| crystal | symmetry | system | method | remark | result |
|---|---|---|---|---|---|
| Y4P4TeSe3 | Cm | - | PET-MAD-S 1.6 (machine-learned potential) | - | transverse speed of sound in a polycrystal 2.876 km/s; elastic Debye temperature 338.0 K |
| intermetallic Pt4Pd3Al | C2/m, #12 | - | optB86b-vdW | - | density of states within about 0.4 eV of the Fermi level 0.960 states/eV per atom |
| MgVO3 | Cmcm | - | LDA+U | - | largest spin moment on one atom 0.742 μB |
| TlK2AsCl6 | R3, #146 | Tl_{K}⁰ (site 1 of 2), 30-atom supercell, elemental reference states | DFT (LDA) | doubtful: it includes the strain energy of another functional's geometry | formation energy 2.32 eV |
| Mo2SSe2Te | - | neutral Mo vacancy (next to 2 S, 2 Se and 2 Te) in a sheet, 36-atom cell, from the pure elements | DFT-PBEsol | - | formation energy 5.44 eV |
| InFeTa2O8 (indium iron tantalum oxide) | Cm, #8 | - | DFT-r2SCAN | doubtful | electron effective mass 4.83 electron masses |
| NiSr2O3Cl(100) | P4/nmm, #129 | thickness t = 5.7 Å | HISS | - | calculated band gap 0.00 eV |
| ScHfTaO6 (scandium hafnium tantalum oxide) | P4_2nm, #102 | (100) slab, thickness t = 7.2 Å | HSEsol | - | ionization energy 8.77 eV |
| intermetallic SrMgLaIn | P4mm, #99 | - | DFT-r2SCAN | - | lattice constant a 4.047 Å; lattice constant c 8.106 Å; density 4.574 g/cm³; mean distance to the nearest neighbour 3.454 Å; shortest distance between two atoms 3.398 Å |
| Ba2AuN (barium gold nitride) | R3m, #160 | (11-20) slab, thickness t = 4.0 Å | HISS | - | calculated band gap 1.93 eV |
| HfZrN2 | Pmmn | (100) surface, 14.1 Å film | DFT-r2SCAN | - | density of states within about 0.2 eV of the Fermi level 0.379 states/eV per atom |
| TiZn | P4/mmm | (101) surface, 18.0 Å film | DFT (LDA) | - | work function 4.57 eV |
| Mo2SeTe3 | P2/m, #10 | - | r2SCAN+rVV10 | - | volume 24.4 Å³ per atom |
| intermetallic ScRh2Pt | P4/mmm, #123 | Ag_{Rh}, Ag doping level: 25% | DFT-HSE06 | - | density of states within about 0.4 eV of the Fermi level 0.530 states/eV per atom |
| K2CsAsO4 | I-42m, #121 | - | DFT-r2SCAN | doubtful | hole mass (harmonic mean over directions) 3.635 m_e |
| Mo2SeS3 | Pm | - | r2SCAN+D3(BJ) | - | volume 18.5 Å³ per atom |
| CsAg3F6 (cesium silver fluoride) | P1, #1 | Ag_{i}⁰, 30 atoms/cell | N12 | doubtful | net spin moment of the cell 0.002 μB; largest spin moment on one atom 0.001 μB |
| Mn4Ir2Rh4Pt2AlGa3 | Fmm2 | - | DFT-HSE06 | - | density of states within about 0.4 eV of the Fermi level 0.131 states/eV per atom; spin polarisation near the Fermi level 21.28 %; largest spin moment on one atom 4.169 μB |
| Mn2As2O7 | C2/m | (110) surface, 5.2 Å film | DFT-HSE06 | not the ground state | ionization energy 7.52 eV |
| Mg7CuSi4 | P-1 | close pair | DFT (LDA) | - | density of states within about 0.4 eV of the Fermi level 0.277 states/eV per atom |
| intermetallic TaVMo6 | P4/mmm, #123 | neutral vanadium antisite on the molybdenum site (site 2 of 3), 32-atom supercell, elemental reference states | PET-MAD-S 1.6 (machine-learned potential) | - | formation energy -0.06 eV |
| Sr2MgCu3As4 (strontium magnesium copper arsenide) | P-4m2, #115 | - | DFT-r2SCAN | - | density of states within about 0.4 eV of the Fermi level 0.151 states/eV per atom |
| MoNb3CN2(100) | Immm, #71 | thickness t = 10.9 Å | DFT-r2SCAN | - | work function 3.34 eV |
| SnB2TiO6 | R-3, #148 | v_{O}⁰, 40 atoms/cell | DFT-r2SCAN | - | calculated widest gap near the Fermi level 1.133 eV; calculated gap between filled and empty levels 1.133 eV |